Simulation summary

Compound & Space group & System & Method & Shortest Mo-Mo distance (among the unstrained crystal's neighbours, at the highest stress) [Å] & Longest Mo-Mo distance (among the unstrained crystal's neighbours, at the highest stress) [Å] \\
\hline
Mo & Im-3m & in shear on (110) along [001], other stresses relaxed & r²SCAN & 2.55 & 3.32 \\